DFT results

When Sn-doped non-polar orthorhombic HfO$_2$ (Pbcn), Sn on 6.25% of cation sites, 3.12% of O sites vacant and uncompensated (0 GPa, Hf$_{30}$Sn$_2$O$_{62}$ quasirandom supercell, single configuration) is calculated with HSE06 on r²SCAN+rVV10 geometries (remark: not checked against measurements), the energy relative to the polar Pca21 phase is 5.9 meV per formula unit.
We ran ωB97M-V//ωB97X-D3(BJ) on the gas-phase ion-pair formation e⁻ + POBr3 → POBr2⁺ + Br⁻ + e⁻ (remark: not checked against measurements) and found that its thermochemical threshold energy at 0 K is 8.13 eV.
When an In atom (bonded to 5 O; 2.87 Å from the defect) at interstitial H (charge -1; as H on metal; nearest metals Zn at 1.6 Å, Zn at 1.8 Å, In at 2.9 Å, Zn at 3.0 Å and In at 3.3 Å) in In-Ga-Zn oxide (amorphous, 1:1:4 metal atomic ratio) is calculated with r²SCAN (remark: such values missed their lab check, which had only other elements; a learned potential made the glass; usually not the lowest form at this charge), the quadrupole coupling C_Q of ¹¹⁵In is 271 MHz and the field-gradient asymmetry η is 0.57.
We ran r²SCAN+rVV10 on polar orthorhombic (Pca21) HfO2 with Sc on 6.25% of the cation sites and Nb on 6.25% of the cation sites (stress-free, one quasi-random Hf28Sc2Nb2O64 cell, uniform polarization reversal with oxygen crossing the cation planes, through Pbcm) and found that its volume per cation site (at the transition state) is 32.16 Å³ and its calculated band gap (at the transition state) is 3.7 eV.
When thermal ALD of ruthenium films on Ru(10$\bar{1}$5) from the trimethylenemethane complex Ru(tmm)(CO)$_3$ with HCOOH as the second reactant (doses: 10 Pa for 2 s then 100 Pa for 10 s, with 5 s purges, tmm: trimethylenemethane) is calculated with a mean-field microkinetic model on optB88-vdW//rev-vdW-DF2 (worse than guessing on published processes) (remark: this model missed its lab check; every site acts as a step edge in the model; the precursor already loosens a ligand as it lands; the model has no sink for the precursor's carbon, so any that stays limits growth; no growth of Ru, with solid C favoured; that may be false, as this functional puts deposition too far uphill; not yet steady), the net Ru growth per cycle (100 °C) is 0.00 atoms/nm².
When the reaction AlHCl2* → AlHCl* + Cl* on Al-terminated θ-CuAl2(001) is calculated with RPBE//rev-vdW-DF2 (remark: this method puts whole depositions too far uphill), the reaction energy (each species adsorbed separately) is -0.04 eV.
We ran r²SCAN+rVV10 on the reaction In(CH3)3(g) → In(CH3)2* + CH3* (dissociative adsorption; In(CH3)2 goes to the As atom and CH3 to the Ga atom) at the two atoms of one dimer (bare Ga and bare As) on clean (001) surface of GaAs in the c(4×4)α reconstruction (dimer located midway along its block, lateral cell area 1.28 nm²) (remark: this method missed its lab check on barriers; a lower path may exist; no saddle was found) and found that its activation barrier (from the start of the path) is 0.00 eV.
When the Si adatom on the Si termination of C40-NbSi$_2$(10$\bar{1}$1) (lowest-energy surface reconstruction found within the (1×1) cell) is calculated with r²SCAN (remark: not checked against measurements; a lower path may exist; this form of the face wouldn't be stable in equilibrium), the Vineyard attempt frequency (across [010]) is 38 THz and the magnitude of the saddle's imaginary frequency (across [010]) is 1.6 THz.
When a single Ir adatom on bare α-Al2O3(0001) is calculated with transition-state theory on PBEsol with r²SCAN+rVV10's prefactor (remark: the same calculation in r2SCAN+rVV10 missed its lab check on barriers), the rate per path of hopping in the easiest direction (25 °C) is 12 s⁻¹, the rate per path of hopping in the easiest direction (100 °C) is 2600 s⁻¹, the rate per path of hopping in the easiest direction (250 °C) is 1.2e+06 s⁻¹ and the rate per path of hopping in the easiest direction (400 °C) is 3.5e+07 s⁻¹.
When adsorbed atomic Br on Si-terminated Mo$_3$Si(110) is calculated with detailed balance with unit sticking on optB88-vdW//rev-vdW-DF2 (remark: the same calculation in rev-vdW-DF2 missed its lab check on binding energies), the log10 of the desorption rate constant in s⁻¹ (200 °C) is -16.8, the log10 of the desorption rate constant in s⁻¹ (300 °C) is -11.5 and the log10 of the desorption rate constant in s⁻¹ (400 °C) is -7.7.
When a Cl atom (bonded to 3 Co of the surface; one of 3 alike) of reacted Si2Cl6 (split into Cl3Si2 (on Co) and 3 × Cl (on Co)) on clean Co(0001) (adsorption density 1.19 nm⁻²) is calculated with PBEsol ΔSCF on r²SCAN+rVV10 geometries (remark: its lab check passed, but had no case like this; other products may be lower), the core-level Cl 2p3/2 binding energy (from the Fermi level, calibrated to one measured line) is 198.58 eV.
We ran RPBE on HCHO on a distorted clean cubic TaN(100) surface (non-dissociative adsorption, θ = 0.65 nm⁻²) (remark: the thin slab distorts; the surface is metastable, as it has a lower form) and found that its shortest bond from adsorbate O to surface Ta is 1.93 Å.
When the gas-phase electron-impact dissociative ionization GaOF + e⁻ → O⁺ + GaF + 2e⁻ is calculated with CCSD(T)//ωB97X-D3(BJ) (remark: not checked against measurements), the thermochemical threshold energy at 0 K is 16.40 eV.
We ran LAK on r²SCAN geometries on an H atom (neighbours Ga at 1.68 Å (which has 4 O), In at 2.07 Å (5 O); nearest O at 2.48 and 2.50 Å) at an O vacancy holding two H (charge +2; as one H on metal and a hydroxyl; the missing O was bonded to 2 In, 1 Ga and 1 Zn; nearest metals Ga at 2.0 Å, In at 2.2 Å, Zn at 2.5 Å, In at 2.5 Å and Zn at 3.2 Å) in amorphous InGaZnO4 (remark: such values missed their lab check, which had only other elements; a learned potential made the glass) and found that its quadrupole coupling C_Q of ²H is 0.048 MHz and its field-gradient asymmetry η is 0.62.
When the aqueous cleavage of the Si-O bond of Si(OSiH3)3-OSiH3 (a cluster model of SiO2) by F⁻ (3 further explicit waters, etchant at 1 mol/L, associative path) is calculated with ωB97M-V/SMD//B3LYP-D4 (remark: this method missed its lab check), the Gibbs energy barrier at 25 °C (largest rise from the reactants or any minimum reached first) is 79.2 kJ/mol, the log10 of the Eyring rate per bond in s⁻¹ (25 °C, 1 mol/L of etchant) is -1.1 and the log10 of the second-order Eyring rate constant per bond in L mol⁻¹ s⁻¹ (25 °C, dilute limit) is -1.1.
We ran transition-state theory on r²SCAN+rVV10 on the reaction MoO2Cl2 → MoO2Cl* + Cl* at a full inhibitor layer of acetylacetone (enol) (bound by Hacac → C5H7O2* + ½ H2; 3.4 per nm²) on pristine TiN(100) (surface cell area 1.78 nm², p = 10 Pa) (remark: not checked against measurements; the adsorbed precursor is ionized, so this holds only at about one per cell; with estimated vibrations) and found that its Arrhenius activation energy of the reaction from the adsorbed state (400 °C) is 1.21 eV, its log10 of the prefactor of the reaction from the adsorbed state in s⁻¹ (400 °C) is 10.5, its log10 of the rate constant of the reaction from the adsorbed state in s⁻¹ (400 °C) is 1.5 and its log10 of the forward rate per site in s⁻¹, ignoring the reverse reaction (400 °C) is -3.7.
When the reaction Si-Si + NH3 → Si-NH2 + H-Si of one molecule with one Si-Si bond in hydrogenated amorphous silicon, with 10% H (modelled as H12Si108) (at one 2.37 Å bond picked as typical, with the attacked Si bonded to 4 Si, and the leaving Si to 4 Si at angles of 90°, 96° and 116° to the bond) is calculated with PBE0-D3(BJ) on r²SCAN+rVV10 geometries (remark: the same calculation in r2SCAN+rVV10 missed its lab check on reaction energies; a learned potential made the glass; other bonds change too; some cells of the glass have a lower form), the reaction energy (from the free gas and the empty glass, negative if favourable) is 0.57 eV.
When the tetragonal polymorph of Hf$_{0.5}$Zr$_{0.5}$O$_2$ (P42/nmc) (epitaxially strained to the (001) plane of the polar phase at -3% biaxial strain, in its own lowest-energy orientation, single Hf$_{16}$Zr$_{16}$O$_{64}$ SQS) is calculated with r²SCAN+rVV10 (remark: not checked against measurements), the mean optical permittivity is 4.93.
We ran ωB97M-V/C-PCM//B3LYP-D4 with no outer waters and a literature proton hydration energy on the aqueous half-reaction [Cr(OH)2(H2O)4]⁺ + e⁻ ⇌ [Cr(OH)2(H2O)3] + H2O (remark: the same calculation in ωB97M-V/SMD missed its lab check) and found that its standard reduction potential vs SHE is -0.65 V.
When a regular Si-Ge bond near the interface of SiO2 on Ge(001) (0.2 Å into the amorphous SiO2 from interface 2, total charge 0, reaction: Si-Ge + H2 → Si-H + H-Ge) is calculated with RPBE (remark: one path at one site in one model; the reactants have a lower arrangement; not checked against measurements), the energy of the initial state relative to the neutral site alone and H2 in the gas is 0.34 eV.
When a Mo interstitial (Mo$_\text{i}$) in monoclinic As$_2$Se$_3$ is calculated with HSE06, the distance from the Mo atom to its nearest neighbour, Se (charge +3) is 2.56 Å, the distance from the Mo atom to its nearest neighbour, Se (charge +2) is 2.57 Å, the distance from the Mo atom to its nearest neighbour, Se (charge 0) is 2.45 Å, the distance from the Mo atom to its nearest neighbour, Se (charge -1) is 2.43 Å and the distance from the Mo atom to its nearest neighbour, Se (charge -2) is 2.50 Å.
We ran LAK on r²SCAN geometries on a Zn atom (bonded to 4 O; 3.98 Å from the defect) at interstitial H (charge +1; as a hydroxyl; nearest metals In at 2.7 Å, Ga at 2.9 Å, In at 2.9 Å, Ga at 3.2 Å and Ga at 3.3 Å) in In-Ga-Zn oxide (amorphous, 1:2:1 metal atomic ratio) (remark: such values missed their lab check; a learned potential made the glass; includes a lasting rearrangement of the glass; the sign means little, as η is near 1) and found that its quadrupole coupling C_Q of ⁶⁷Zn is 13.3 MHz.
We ran HSE06 on interstitial N in β-Si3N4 in P63/m (charge 0, spin 1/2, about Cs symmetry, nucleus: Si with 4 N at 1.72 to 1.74 Å, 4.25 Å from the atom with the most spin, mean of 2 alike) and found that its net spin on the atom (in its Voronoi cell) is 0.003 electrons, its net s spin on the atom (in its PAW sphere) is 0.001 electrons and its net p spin on the atom (in its PAW sphere) is 0.002 electrons.
We ran detailed balance with unit sticking on optB88-vdW//rev-vdW-DF2 on C$_2$H$_2$ on Ni(111) (remark: the same calculation in rev-vdW-DF2 missed its lab check on binding energies) and found that its log10 of the desorption rate constant in s⁻¹ (200 °C) is -10.9, its log10 of the desorption rate constant in s⁻¹ (300 °C) is -6.1 and its log10 of the desorption rate constant in s⁻¹ (400 °C) is -2.7.